First-principles data

[rev-vdW-DF2] Ru(dmpd)2 adsorbed on Ru(0001) precovered with 7.5 NH per nm², 1.59 nm² cell, dmpd: 2,4-dimethylpentadienyl: longest Ru-C bond length within the adsorbate = 2.26 Å, longest C-C bond length within the adsorbate = 1.51 Å